Relaxed structures from a DFT study of these cases:
- an O vacancy with 2 N in place of 2 O beside it near the interface of amorphous SiO2 on amorphous InGaZnO4
- an O vacancy near the interface of amorphous SiO2 on amorphous InGaZnO4

They can include metastable forms and reference structures, such as a clean host or a free molecule. Learned potentials proposed many of the starting structures, and made any amorphous part.

A periodic cell (Ga20In20N2O147Si35Zn20, charge +4), relaxed in r2SCAN:
244
Lattice="11 0 0 0 11 0 0 0 26.3236" pbc="T T T"
Si 9.283 10.069 0.119
O 7.599 9.945 0.191
O 4.688 10.22 0.216
O 6.713 1.865 0.392
O 1.57 7.429 0.515
O 9.715 0.533 0.555
Zn 8.803 2.144 0.649
O 4.655 3.731 0.575
Zn 0.47 5.761 0.561
Ga 6.259 0.136 0.726
O 2.179 2.468 0.744
O 2.006 10.349 0.815
In 5.428 5.764 0.899
O 9.555 5.969 0.998
O 6.646 7.446 1.174
O 9.995 9.02 1.167
Ga 0.953 8.746 1.831
In 8.633 7.538 1.883
Zn 3.031 3.859 1.953
In 1.867 0.984 2.182
O 9.046 3.216 2.231
O 1.084 4.72 2.188
O 6.071 10.817 2.514
Zn 4.607 9.406 2.578
O 4.33 5.415 2.671
O 2.761 8.464 2.811
Ga 10.71 3.626 2.869
O 0.007 7.49 3.049
O 6.028 2.871 3.183
O 0.738 10.236 3.164
O 0.454 2.023 3.337
O 3.503 10.95 3.29
Zn 7.866 2.496 3.538
O 3.158 2.559 3.46
Zn 3.72 7.005 3.708
O 8.192 8.572 3.661
Ga 5.579 4.546 3.778
Zn 0.86 5.927 3.838
O 7.041 5.672 3.932
Zn 7.404 10.295 3.859
In 5.023 1.228 3.973
Ga 2.278 9.828 4.122
O 5.181 8.261 4.242
O 8.557 0.827 4.284
O 10.394 4.551 4.508
In 10.671 0.619 4.665
In 10.016 8.215 4.73
O 2.45 6.178 4.922
Zn 6.872 7.45 4.866
Ga 2.58 2.241 5.18
O 6.165 10.897 5.272
O 1.77 0.597 5.423
O 4.8 4.612 5.447
In 8.436 4.979 5.373
O 7.344 3.177 5.581
O 2.726 9.043 5.696
O 8.628 7.01 5.84
O 10.605 9.856 5.768
O 4.287 1.91 5.922
Zn 5.008 9.329 5.941
O 0.216 7.046 6.075
O 10.139 1.886 6.335
O 1.901 3.586 6.323
Zn 10.894 3.696 6.307
Ga 3.196 5.021 6.27
In 7.951 1.266 6.382
Ga 1.934 7.545 6.455
Ga 5.675 3.542 6.722
O 6.253 7.985 6.914
In 2.043 10.523 7.247
O 9.475 4.817 7.3
O 3.067 6.442 7.42
Ga 10.032 6.68 7.479
O 8.206 10.551 7.51
Ga 4.552 1.007 7.644
O 6.185 1.87 7.613
O 6.629 4.949 7.645
Zn 10.068 9.836 7.611
O 4.306 10.182 7.554
O 4.046 3.939 7.895
Ga 7.539 8.874 7.891
O 1.58 8.671 8.143
O 2.787 1.289 8.259
Zn 10.397 1.693 8.334
Zn 5.67 6.633 8.315
O 9.236 8.157 8.298
Ga 2.411 3.087 8.399
O 0.324 0.014 8.489
O 8.543 2.26 8.507
Ga 8 4.073 8.581
O 0.394 6.209 8.741
O 0.578 3.266 8.793
Ga 6.86 1.5 9.417
In 2.312 7.022 9.356
O 4.388 7.679 9.451
Ga 10.807 4.745 9.628
O 6.896 9.149 9.614
O 5.091 0.739 9.683
In 4.806 9.648 9.75
Zn 4.86 4.17 9.797
O 6.648 3.336 9.918
Zn 0.917 9.694 9.94
O 8.972 4.858 9.979
O 3.131 3.112 10.232
O 6.282 6.131 10.394
O 3.477 5.627 10.548
O 2.811 10.176 10.651
In 3.129 1.176 10.824
O 7.738 0.778 10.905
In 8.448 9.681 10.869
O 1.393 8.092 11.027
O 10.413 10.433 10.987
Ga 7.935 5.915 11.175
O 0.527 5.065 11.305
Ga 4.781 6.793 11.272
Zn 2.345 4.35 11.492
O 8.983 7.372 11.613
In 7.785 2.793 11.752
O 9.829 2.519 11.881
O 4.784 8.58 11.98
Ga 10.756 0.921 12.054
O 1.38 1.793 12.197
O 5.755 2.558 12.325
In 0.164 7.033 12.303
O 7.614 4.732 12.568
Zn 10.609 3.989 12.683
In 2.724 9.083 12.682
O 3.763 0.809 12.816
O 7.594 9.541 12.798
O 4.533 5.775 13.038
Si 5.126 1.493 13.388
O 2.356 4.31 13.446
O 2.193 7.007 13.354
Zn 8.493 7.911 13.509
Ga 5.778 9.185 13.503
O 9.909 0.166 13.589
Zn 7.946 0.286 13.554
O 10.364 5.6 13.642
O 10.349 8.449 13.693
O 1.302 10.196 13.717
O 6.054 0.207 13.764
In 5.873 4.239 13.791
Si 3.087 5.751 13.879
In 2.449 2.19 14.024
N 7.831 2.168 14.205
Si 10.812 9.901 14.236
O 6.636 7.681 14.266
O 4.593 2.542 14.514
O 4.12 9.269 14.453
Si 9.784 5.513 15.15
N 9.294 3.907 15.308
O 6.401 5.213 15.45
O 8.63 6.643 15.351
Si 8.852 2.384 15.488
O 3.407 5.723 15.46
Si 6.965 6.687 15.54
O 10.362 9.967 15.804
O 1.815 1.997 15.889
Si 4.027 9.699 16.048
O 10.976 5.648 16.195
O 5.374 10.547 16.299
O 9.634 1.421 16.442
O 2.713 10.569 16.356
O 7.867 10.64 16.648
Si 9.467 10.815 16.843
O 4.403 3.768 16.928
O 6.553 7.402 16.913
Si 2.363 1.015 17.048
Si 3.57 5.14 16.982
O 4.113 8.441 17.039
Si 6.453 0.162 17.306
O 6.277 1.789 17.273
O 2.08 4.912 17.586
Si 0.557 5.443 17.694
O 3.715 1.471 17.835
Si 4.918 2.551 17.844
Si 5.199 7.517 17.818
O 4.432 6.109 17.949
O 1.21 0.885 18.156
O 0.509 6.921 18.342
O 9.951 10.599 18.343
O 10.599 4.414 18.495
O 6.319 10.659 18.826
Si 10.956 0.632 19.122
O 5.725 8.124 19.225
O 10.067 1.968 19.349
O 5.294 3.082 19.324
O 2.553 8.002 19.662
Si 10.359 3.484 19.808
Si 1.084 7.324 19.79
Si 5.783 9.602 19.926
O 3.13 4.082 20.404
O 4.254 9.89 20.369
O 0.453 0.007 20.504
O 0.117 8.383 20.534
Si 4.703 3.83 20.622
O 1.217 5.965 20.646
O 0.692 3.416 20.704
O 9.139 4.063 20.727
O 5.349 5.301 20.861
Si 3.297 8.714 20.923
Si 1.765 4.528 21.117
O 6.654 9.703 21.275
Si 0.626 9.674 21.389
O 4.082 7.561 21.753
O 2.163 9.416 21.832
O 4.947 2.949 21.956
Si 5.06 6.322 22.081
Si 8.82 3.911 22.305
O 7.517 3.004 22.548
O 6.505 6.913 22.463
O 1.941 4.62 22.714
O 10.791 9.853 22.735
Si 6.691 10.325 22.788
O 6.028 0.795 22.859
O 8.925 8.004 22.881
Si 6.073 2.392 22.965
O 10.144 3.334 23.036
O 8.567 5.354 23.088
O 8.271 10.557 23.109
Si 7.883 6.841 23.248
O 4.411 5.47 23.333
Si 9.411 9.466 23.416
Si 2.96 4.974 23.897
O 6.015 9.36 23.881
O 5.735 2.847 24.496
Si 10.593 3.354 24.589
O 2.389 6.253 24.739
O 0.759 2.275 24.846
O 3.001 3.617 24.805
O 7.607 6.905 24.864
O 9.684 9.467 25.006
O 2.84 9.02 25.088
O 3.004 0.845 25.183
O 10.909 4.864 25.175
Si 2.271 2.303 25.443
O 9.177 3.107 25.391
In 8.718 5.222 25.603
In 6.191 8.398 25.638
Si 2.771 7.501 25.696
Si 3.117 10.393 25.932
Si 5.939 3.178 26.058
O 4.328 7.232 26.181
O 6.892 4.503 26.29

A periodic cell (Ga20In20N2O147Si35Zn20, charge +4), relaxed in r2SCAN:
244
Lattice="11 0 0 0 11 0 0 0 26.3236" pbc="T T T"
Si 9.277 10.143 0.127
O 7.579 10.024 0.208
O 6.646 1.927 0.354
O 4.565 10.316 0.368
O 1.531 7.477 0.547
O 9.728 0.588 0.571
Zn 8.765 2.184 0.649
O 4.592 3.813 0.557
Zn 0.449 5.792 0.584
Ga 6.231 0.205 0.745
O 2.028 2.563 0.723
O 1.848 10.417 0.782
In 5.431 5.829 0.93
O 9.56 5.987 1.106
O 6.76 7.436 1.186
O 9.964 9.052 1.156
Ga 0.805 8.853 1.818
Zn 2.965 3.967 1.875
In 8.709 7.576 2.045
In 1.666 1.081 2.123
O 9.085 3.144 2.295
O 1.024 4.82 2.276
Zn 4.409 9.566 2.391
O 6.033 10.977 2.542
O 4.281 5.506 2.661
O 2.416 8.571 2.836
Ga 10.638 3.747 2.979
O 0.562 10.453 3.148
O 3.333 0.053 3.164
O 6.015 3.031 3.159
O 10.73 7.611 3.191
O 3.138 2.681 3.33
Zn 3.457 7.084 3.529
O 0.567 2.245 3.645
Zn 7.825 2.606 3.606
In 4.869 1.395 3.752
Ga 5.525 4.664 3.792
O 8.075 8.649 3.826
Zn 0.666 6.058 3.895
O 4.934 8.358 3.875
O 7.036 5.763 3.994
Zn 7.216 10.399 3.995
Ga 2.119 9.988 4.124
O 8.457 0.87 4.366
O 10.201 4.704 4.587
Zn 6.557 7.552 4.553
In 10.578 0.662 4.696
Ga 2.327 2.348 4.949
O 2.328 6.244 4.893
In 9.869 8.311 4.97
O 5.68 0.014 5.29
O 1.822 0.623 5.413
O 4.791 4.834 5.474
O 7.268 3.25 5.625
In 8.239 5.184 5.611
O 2.636 9.078 5.638
O 4.2 2.199 5.723
Zn 4.729 9.223 5.691
O 10.802 9.9 5.853
Ga 3.084 5.035 6.159
O 0.171 7.058 6.206
O 1.811 3.626 6.255
Zn 10.787 3.771 6.304
O 8.56 7.254 6.335
In 7.985 1.367 6.426
O 10.139 1.919 6.37
Ga 1.903 7.595 6.458
O 6.012 7.923 6.547
Ga 5.541 3.531 6.664
Ga 4.645 0.793 6.861
O 8.186 10.32 6.988
In 1.951 10.542 7.263
O 9.418 4.879 7.372
O 3.126 6.462 7.354
Ga 7.559 8.606 7.443
O 4.22 10.108 7.45
O 6.047 1.769 7.572
O 6.565 4.94 7.621
Zn 10.004 9.964 7.641
Zn 5.261 6.536 7.745
Ga 10.119 6.692 7.7
O 3.996 3.991 7.856
O 2.982 1.233 8.153
O 1.659 8.614 8.179
Ga 2.431 2.993 8.306
Zn 10.373 1.722 8.374
O 8.431 2.27 8.419
O 9.426 8.255 8.546
O 0.314 0.031 8.58
Ga 7.934 4.112 8.6
O 0.593 3.215 8.756
O 0.443 6.064 8.919
O 6.93 8.989 9.179
Ga 6.753 1.511 9.307
In 2.364 6.927 9.377
O 4.519 7.449 9.378
In 4.827 9.47 9.355
Zn 4.752 4.094 9.784
Ga 10.841 4.557 9.802
O 5.322 0.401 10.028
O 6.512 3.267 9.986
O 8.99 4.702 9.996
Zn 0.971 9.567 9.978
O 3.05 3.039 10.163
In 8.656 8.939 10.434
In 3.224 1 10.518
O 2.953 9.954 10.563
O 7.824 0.848 10.693
O 3.541 5.541 10.67
O 6.514 5.938 10.781
O 10.361 10.119 11.043
Ga 4.955 6.692 11.144
O 1.427 7.899 11.069
Ga 8.159 5.658 11.429
Zn 2.322 4.242 11.509
O 0.449 4.792 11.536
Zn 6.52 10.776 11.537
O 9.211 7.165 11.616
O 9.954 2.326 11.682
In 7.89 2.695 11.683
Ga 10.767 0.725 11.828
O 1.548 1.238 11.959
O 4.724 8.249 12.101
O 7.328 9.143 12.135
O 4.181 1.539 12.343
In 0.23 6.788 12.375
In 2.746 8.767 12.597
O 8.349 4.397 12.724
Zn 10.352 3.669 13.116
Zn 8.587 8.232 13.288
O 6.541 2.43 13.363
O 4.611 5.41 13.363
O 2.211 6.752 13.356
O 5.869 10.864 13.416
Si 5.3 1.369 13.511
O 2.369 4.109 13.519
Ga 5.77 8.935 13.514
In 2.541 2.012 13.643
O 10.417 8.5 13.609
O 10.57 0.375 13.804
O 10.324 5.59 13.912
O 1.61 9.838 13.92
Si 3.096 5.543 13.961
Si 0.067 9.803 14.312
O 7.026 7.847 14.396
In 5.649 4.013 14.512
O 4.2 9.003 14.568
O 4.46 2.066 14.739
Si 10.807 1.761 14.843
O 6.838 5.327 15.419
Si 9.98 5.78 15.423
O 1.459 1.612 15.473
O 3.257 5.741 15.573
Si 7.228 6.839 15.675
O 10.41 9.834 15.811
O 8.884 6.831 15.882
O 9.923 1.355 16.143
N 9.003 4.19 16.133
Si 4.108 9.634 16.066
O 5.431 10.543 16.246
O 0.24 5.46 16.3
O 2.785 10.539 16.323
O 7.92 10.797 16.643
O 4.644 3.916 16.722
Si 9.528 10.863 16.727
Si 2.254 0.951 16.868
N 8.592 3.509 16.885
Si 3.633 5.193 17.041
O 6.557 7.486 16.969
O 4.146 8.527 17.232
Si 6.481 0.175 17.289
O 6.167 1.785 17.29
O 3.481 1.783 17.483
Si 4.843 2.612 17.728
O 2.251 4.775 17.779
Si 0.737 5.361 17.845
Si 5.248 7.568 17.925
O 1.151 0.921 18.004
O 4.505 6.136 18
O 9.943 10.634 18.261
O 0.631 6.881 18.357
O 10.714 4.376 18.593
O 6.298 10.639 18.799
Si 10.951 0.624 19.055
O 5.04 3.175 19.219
O 10.096 1.959 19.348
O 5.79 8.118 19.342
O 2.564 7.946 19.744
Si 1.076 7.321 19.848
Si 10.385 3.444 19.892
Si 5.785 9.635 19.971
O 4.232 9.892 20.361
O 0.542 10.995 20.393
O 3.067 4.201 20.534
O 0.1 8.413 20.517
Si 4.634 3.888 20.622
O 9.117 4.027 20.714
O 1.073 5.957 20.703
O 0.686 3.379 20.829
O 5.346 5.331 20.86
Si 3.294 8.725 20.973
Si 1.684 4.566 21.241
O 6.62 9.797 21.328
Si 0.616 9.71 21.367
O 4.08 7.591 21.817
O 4.946 2.932 21.877
O 2.138 9.432 21.85
Si 5.055 6.338 22.106
Si 8.786 3.955 22.305
O 7.473 3.064 22.549
O 6.483 6.95 22.502
O 10.736 9.957 22.669
O 1.841 4.734 22.82
O 5.98 0.848 22.937
O 8.89 8.097 22.87
Si 6.663 10.389 22.86
Si 6.036 2.448 22.972
O 10.098 3.388 23.048
O 8.579 5.435 22.975
O 8.242 10.648 23.141
Si 7.899 6.887 23.234
O 4.382 5.452 23.317
Si 9.385 9.554 23.418
Si 2.941 5.014 23.953
O 6.007 9.413 23.957
O 5.667 2.957 24.472
Si 10.526 3.423 24.61
O 0.684 2.313 24.811
O 2.961 3.627 24.8
O 2.461 6.291 24.833
O 7.657 6.921 24.854
O 9.677 9.54 25.004
O 2.82 9.07 25.129
O 2.941 0.898 25.209
O 10.887 4.913 25.206
Si 2.179 2.346 25.43
O 9.1 3.178 25.388
In 8.712 5.277 25.722
In 6.298 8.407 25.678
Si 2.771 7.565 25.778
Si 5.876 3.252 26.045
Si 3.026 10.453 25.971
O 6.841 4.564 26.291
O 4.333 7.358 26.301

A periodic cell (Ga20In20N2O147Si35Zn20, charge +3, net moment 1 μB), relaxed in r2SCAN:
244
Lattice="11 0 0 0 11 0 0 0 26.3236" pbc="T T T"
O 6.846 4.529 0.018
Si 9.222 10.11 0.146
O 6.623 1.903 0.343
O 7.532 9.996 0.267
O 4.512 10.329 0.384
O 9.695 0.572 0.495
O 4.57 3.796 0.517
O 1.535 7.469 0.532
Zn 8.756 2.177 0.589
Zn 0.442 5.797 0.551
Ga 6.181 0.189 0.738
O 1.979 2.568 0.694
O 1.805 10.412 0.777
In 5.404 5.814 0.892
O 9.56 5.985 1.104
O 6.769 7.393 1.138
O 9.94 9.062 1.194
Zn 2.946 3.972 1.839
Ga 0.803 8.851 1.817
In 1.659 1.088 2.113
In 8.689 7.56 2.054
O 9.087 3.147 2.241
O 1.021 4.837 2.256
Zn 4.398 9.57 2.426
O 6.006 10.99 2.544
O 4.279 5.523 2.639
O 2.437 8.586 2.829
Ga 10.633 3.762 2.944
O 6.016 3.066 3.148
O 3.322 0.072 3.163
O 10.741 7.615 3.174
O 0.549 10.453 3.156
O 3.119 2.683 3.285
Zn 7.821 2.606 3.548
Zn 3.486 7.104 3.547
O 0.545 2.258 3.608
In 4.865 1.422 3.741
Ga 5.543 4.71 3.772
O 8.066 8.682 3.809
Zn 0.676 6.071 3.9
O 4.959 8.374 3.94
O 7.049 5.817 3.975
Zn 7.192 10.423 3.999
Ga 2.113 10.009 4.121
O 8.439 0.902 4.357
O 10.209 4.701 4.573
In 10.566 0.704 4.697
Zn 6.598 7.587 4.662
Ga 2.329 2.382 4.923
O 2.335 6.278 4.89
In 9.871 8.369 4.928
O 5.685 0.062 5.298
O 1.79 0.664 5.387
O 4.801 4.891 5.447
O 7.258 3.305 5.626
In 8.281 5.2 5.56
O 2.634 9.123 5.64
O 4.2 2.246 5.675
Zn 4.744 9.273 5.738
O 10.767 9.949 5.867
O 1.804 3.674 6.199
Ga 3.1 5.083 6.165
O 0.166 7.123 6.152
Zn 10.787 3.784 6.333
O 8.567 7.265 6.266
In 7.941 1.413 6.42
O 10.098 1.945 6.376
Ga 1.895 7.642 6.463
Ga 5.54 3.59 6.641
O 6.05 7.987 6.652
Ga 4.582 0.866 6.88
O 8.157 10.395 7.02
In 1.911 10.587 7.252
O 9.388 4.92 7.386
O 3.117 6.515 7.359
O 4.226 10.157 7.468
O 6.009 1.829 7.577
Ga 10.033 6.799 7.607
Ga 7.516 8.733 7.589
O 6.508 4.968 7.68
Zn 9.977 10.011 7.652
O 3.958 4.021 7.789
Zn 5.263 6.62 7.859
O 2.945 1.28 8.027
Ga 2.395 3.012 8.238
O 1.621 8.691 8.162
Zn 10.318 1.752 8.397
O 8.39 2.31 8.439
O 9.276 8.318 8.542
O 0.272 0.075 8.61
O 0.54 3.294 8.629
Ga 7.911 4.148 8.612
O 0.395 6.226 8.796
Ga 6.688 1.558 9.322
O 6.888 9.204 9.318
In 2.322 7.028 9.372
O 4.434 7.597 9.391
In 4.734 9.602 9.435
Ga 10.842 4.703 9.614
Zn 4.733 4.148 9.681
O 6.484 3.319 10.021
O 9.002 4.723 10.024
O 5.219 0.537 10.071
O 2.985 3.077 10.066
Zn 0.944 9.726 10.063
O 3.561 5.588 10.538
O 6.479 6.171 10.552
In 8.627 9.113 10.554
O 7.752 0.845 10.7
In 3.184 1.148 10.747
O 2.873 10.125 10.659
O 1.43 8.02 11.068
Ga 4.9 6.76 11.181
O 10.343 10.253 11.169
O 0.608 4.968 11.281
Ga 8.078 5.819 11.264
Zn 2.46 4.292 11.488
O 9.184 7.255 11.588
Zn 6.425 10.81 11.573
O 9.824 2.337 11.745
In 7.795 2.666 11.743
O 4.749 8.411 12.025
Ga 10.734 0.787 12.126
O 1.481 1.404 12.159
O 4.143 1.995 12.384
In 0.257 6.936 12.391
O 7.363 9.259 12.351
Zn 10.677 3.86 12.561
O 7.83 4.576 12.609
In 2.788 8.889 12.676
O 4.679 5.779 13.08
O 5.542 10.887 13.273
O 2.596 4.265 13.437
O 2.252 6.88 13.359
Zn 8.581 8.138 13.411
O 6.446 2.384 13.489
Ga 5.807 8.923 13.545
Si 5.09 1.417 13.588
O 10.333 5.548 13.636
O 10.389 8.553 13.646
In 6.12 4.431 13.795
In 2.396 2.204 13.914
Si 3.228 5.712 13.912
O 1.563 9.875 13.984
O 10.513 0.403 14.084
N 0.106 2.975 14.205
O 7.036 7.65 14.443
Si 0.039 9.799 14.457
O 4.224 8.895 14.576
O 4.15 1.645 14.865
Si 10.102 5.253 15.203
Si 10.817 1.696 15.335
N 10.323 3.462 15.278
O 3.475 5.761 15.501
O 6.315 5.277 15.56
O 8.779 6.045 15.682
Si 7.23 6.569 15.717
O 1.433 1.467 15.831
O 10.427 9.682 15.972
O 0.323 5.707 16.127
Si 4.176 9.508 16.095
O 5.478 10.453 16.199
O 9.876 1.158 16.497
O 2.816 10.309 16.45
O 7.913 10.571 16.736
O 4.393 3.703 16.804
Si 9.505 10.638 16.939
Si 3.711 5.152 16.999
Si 2.304 0.697 17.086
O 6.842 7.329 17.079
O 4.371 8.365 17.204
Si 6.477 0.088 17.295
O 6.165 1.687 17.3
O 3.529 1.496 17.735
O 2.253 5.02 17.71
Si 0.699 5.479 17.686
Si 4.819 2.483 17.776
Si 5.455 7.415 17.939
O 4.691 5.994 17.974
O 1.226 0.509 18.24
O 10.748 4.366 18.397
O 0.447 6.926 18.36
O 9.889 10.442 18.488
O 6.274 10.555 18.803
Si 10.92 0.493 19.19
O 10.179 1.923 19.246
O 5.107 3.061 19.262
O 5.886 8.013 19.382
Si 10.43 3.443 19.71
O 2.473 7.978 19.652
Si 0.995 7.333 19.814
Si 5.809 9.543 19.97
O 4.25 9.791 20.328
O 3.113 4.225 20.49
Si 4.664 3.831 20.606
O 9.157 3.982 20.574
O 0.063 8.406 20.579
O 0.355 0.018 20.653
O 0.715 3.405 20.683
O 1.087 5.977 20.675
O 5.418 5.252 20.873
Si 3.258 8.662 20.898
Si 1.702 4.574 21.157
O 6.626 9.766 21.334
Si 0.603 9.655 21.478
O 4 7.472 21.707
O 2.162 9.4 21.829
O 4.91 2.899 21.904
Si 5.031 6.286 22.064
Si 8.794 3.941 22.156
O 7.484 3.044 22.436
O 6.408 6.981 22.504
O 1.834 4.693 22.755
O 8.535 5.428 22.773
O 8.842 8.062 22.835
Si 6.716 10.384 22.843
O 6.041 0.843 22.942
Si 6.064 2.444 22.938
O 10.831 9.772 22.871
O 10.089 3.415 22.97
O 8.311 10.623 23.092
Si 7.858 6.837 23.155
O 4.361 5.427 23.298
Si 9.376 9.471 23.448
Si 2.909 4.997 23.903
O 6.065 9.44 23.976
O 5.729 2.976 24.445
Si 10.492 3.434 24.536
O 0.647 2.323 24.765
O 2.929 3.621 24.775
O 2.429 6.282 24.789
O 7.638 6.82 24.786
O 2.797 9.068 25.119
O 9.528 9.401 25.051
O 2.892 0.891 25.199
O 10.848 4.916 25.171
O 9.068 3.173 25.318
Si 2.136 2.346 25.401
In 6.344 8.358 25.636
In 8.697 5.257 25.734
Si 2.761 7.551 25.74
Si 5.874 3.237 26.029
Si 2.99 10.449 25.967
O 4.331 7.339 26.241

A periodic cell (Ga20In20N2O147Si35Zn20, charge +3, net moment 1 μB), relaxed in r2SCAN:
244
Lattice="11 0 0 0 11 0 0 0 26.3236" pbc="T T T"
O 6.868 4.529 0.031
Si 9.228 10.108 0.167
O 6.643 1.894 0.342
O 7.54 9.995 0.283
O 4.521 10.321 0.373
O 9.715 0.567 0.505
O 4.592 3.787 0.519
O 1.54 7.467 0.524
Zn 8.771 2.17 0.573
Zn 0.456 5.792 0.56
Ga 6.183 0.184 0.743
O 1.994 2.561 0.689
O 1.813 10.408 0.763
In 5.408 5.811 0.895
O 9.575 5.973 1.113
O 6.776 7.386 1.127
O 9.941 9.053 1.208
Zn 2.948 3.962 1.842
Ga 0.801 8.842 1.818
In 1.657 1.077 2.105
In 8.691 7.545 2.056
O 9.08 3.138 2.227
O 1.02 4.818 2.254
Zn 4.39 9.555 2.414
O 5.998 10.974 2.544
O 4.266 5.505 2.629
O 2.429 8.571 2.821
Ga 10.627 3.745 2.937
O 6.003 3.038 3.135
O 0.547 10.441 3.138
O 3.316 0.053 3.155
O 10.736 7.597 3.177
O 3.112 2.664 3.28
Zn 7.811 2.579 3.525
Zn 3.469 7.085 3.541
O 0.537 2.237 3.598
In 4.855 1.398 3.743
Ga 5.524 4.677 3.764
O 8.051 8.655 3.801
Zn 0.661 6.048 3.901
O 4.947 8.351 3.914
O 7.032 5.783 3.95
Zn 7.182 10.395 3.998
Ga 2.101 9.994 4.115
O 8.426 0.88 4.335
O 10.197 4.68 4.562
Zn 6.578 7.55 4.636
In 10.553 0.678 4.683
Ga 2.315 2.361 4.914
O 2.322 6.255 4.884
In 9.852 8.336 4.931
O 5.671 0.034 5.293
O 1.783 0.64 5.372
O 4.782 4.859 5.438
In 8.261 5.166 5.54
O 7.234 3.276 5.616
O 2.616 9.091 5.628
O 4.184 2.219 5.673
Zn 4.726 9.242 5.72
O 10.766 9.917 5.841
O 1.789 3.649 6.191
Ga 3.084 5.057 6.159
O 0.146 7.08 6.156
O 8.535 7.229 6.24
O 10.075 1.926 6.35
Zn 10.771 3.759 6.326
In 7.924 1.381 6.404
Ga 1.874 7.613 6.455
Ga 5.521 3.562 6.637
O 6.013 7.939 6.613
Ga 4.568 0.836 6.874
O 8.152 10.346 6.962
In 1.905 10.559 7.234
O 9.366 4.886 7.364
O 3.095 6.487 7.353
O 4.201 10.124 7.45
Ga 7.508 8.677 7.518
O 5.993 1.798 7.568
Ga 10.024 6.742 7.611
Zn 9.966 9.983 7.632
O 6.488 4.941 7.672
O 3.939 3.998 7.789
Zn 5.244 6.589 7.856
O 2.94 1.254 8.029
Ga 2.377 2.987 8.233
O 1.599 8.653 8.158
Zn 10.299 1.726 8.377
O 8.37 2.276 8.419
O 0.274 0.068 8.538
O 9.264 8.271 8.49
O 0.523 3.268 8.617
Ga 7.888 4.111 8.594
O 0.366 6.17 8.83
O 6.857 9.136 9.238
Ga 6.664 1.526 9.315
In 2.3 6.977 9.366
O 4.413 7.545 9.401
In 4.718 9.553 9.41
Ga 10.809 4.638 9.648
Zn 4.709 4.121 9.694
O 6.457 3.283 10.015
O 8.96 4.706 10
Zn 0.931 9.647 10
O 5.204 0.485 10.06
O 2.967 3.035 10.066
In 8.586 9.034 10.473
O 3.501 5.538 10.552
O 6.418 6.095 10.594
O 2.847 10.07 10.608
O 7.734 0.822 10.686
In 3.131 1.087 10.685
O 10.293 10.178 10.954
O 1.428 7.96 11.073
Ga 4.841 6.709 11.201
O 0.539 4.867 11.332
Ga 8.044 5.779 11.262
Zn 2.4 4.221 11.494
O 9.811 2.333 11.643
O 9.16 7.208 11.553
Zn 6.42 10.782 11.559
In 7.78 2.636 11.735
Ga 10.601 0.691 12.022
O 1.374 1.38 12.105
O 4.675 8.342 12.074
In 0.227 6.857 12.35
O 7.303 9.18 12.252
O 4.075 1.856 12.373
O 7.847 4.539 12.622
Zn 10.597 3.766 12.656
In 2.719 8.833 12.708
O 4.614 5.646 13.069
Zn 8.585 8.197 13.345
O 5.608 10.869 13.299
O 2.22 6.795 13.366
O 6.38 2.39 13.466
O 2.483 4.152 13.466
Ga 5.77 8.917 13.533
Si 5.067 1.376 13.584
O 10.144 0.088 13.691
O 10.329 5.521 13.669
O 10.422 8.37 13.693
In 2.351 2.026 13.835
In 6.139 4.432 13.817
Si 3.169 5.599 13.904
O 1.505 9.952 13.921
Si 10.935 9.806 14.297
N 10.836 2.926 14.387
O 7.021 7.704 14.411
O 4.197 8.966 14.602
O 4.105 1.597 14.856
Si 10.138 5.464 15.255
N 10.379 3.705 15.49
O 3.475 5.681 15.482
O 6.385 5.319 15.559
O 8.806 6.237 15.714
Si 7.226 6.663 15.704
Si 10.997 2.173 15.906
O 10.46 9.771 15.883
O 1.579 1.799 16.11
Si 4.181 9.601 16.107
O 0.354 5.94 16.174
O 5.523 10.494 16.233
O 2.85 10.474 16.447
O 9.95 1.234 16.56
O 7.986 10.645 16.73
O 4.442 3.712 16.867
Si 9.581 10.673 16.896
Si 3.724 5.152 17.001
O 6.781 7.434 17.043
Si 2.436 0.808 17.238
O 4.311 8.461 17.236
Si 6.547 0.128 17.304
O 6.267 1.736 17.32
O 2.258 5.037 17.705
Si 0.732 5.579 17.711
O 3.691 1.513 17.923
Si 4.952 2.539 17.853
O 4.673 6.058 17.945
Si 5.411 7.493 17.927
O 1.336 0.572 18.362
O 10.775 4.424 18.374
O 0.502 6.991 18.448
O 9.997 10.46 18.441
O 6.352 10.589 18.814
Si 10.961 0.52 19.216
O 10.234 1.966 19.207
O 5.292 3.16 19.306
O 5.869 8.059 19.377
Si 10.467 3.488 19.693
O 2.537 8.046 19.722
Si 1.072 7.379 19.895
Si 5.856 9.586 19.977
O 3.167 4.197 20.441
O 4.309 9.877 20.363
Si 4.733 3.895 20.628
O 9.194 4.008 20.561
O 0.303 0.054 20.704
O 0.757 3.44 20.651
O 1.19 6.004 20.717
O 0.13 8.43 20.675
O 5.411 5.348 20.901
Si 3.314 8.761 20.956
Si 1.777 4.572 21.145
O 6.687 9.774 21.339
Si 0.638 9.714 21.539
O 4.042 7.577 21.793
O 4.957 2.964 21.928
O 2.213 9.529 21.858
Si 8.835 3.969 22.146
Si 5.055 6.364 22.114
O 7.53 3.068 22.431
O 6.449 7.029 22.537
O 1.918 4.649 22.741
O 8.572 5.46 22.744
O 8.893 8.088 22.84
Si 6.761 10.406 22.845
O 6.082 0.868 22.91
Si 6.112 2.469 22.941
O 10.881 9.812 22.941
O 10.131 3.444 22.957
O 8.354 10.649 23.104
Si 7.909 6.864 23.163
O 4.399 5.477 23.335
Si 9.411 9.494 23.474
Si 2.949 4.999 23.916
O 6.104 9.478 23.988
O 5.776 2.985 24.45
Si 10.52 3.441 24.529
O 0.678 2.333 24.749
O 2.967 3.625 24.789
O 2.425 6.281 24.78
O 7.691 6.83 24.792
O 2.807 9.064 25.108
O 9.53 9.396 25.074
O 2.911 0.888 25.188
O 10.867 4.919 25.172
O 9.091 3.167 25.3
Si 2.162 2.347 25.397
In 6.365 8.359 25.631
In 8.717 5.249 25.744
Si 2.767 7.548 25.733
Si 5.9 3.235 26.039
Si 2.999 10.445 25.958
O 4.338 7.331 26.229
